Simulation summary

rhombohedral AuPbAs (R3m, No. 160) by RPA@r²SCAN -> formation energy 0.26 eV per atom
orthorhombic Hf₂IrSi₂ (Immm, No. 71) by r²SCAN+rVV10 -> formation energy -1.01 eV per atom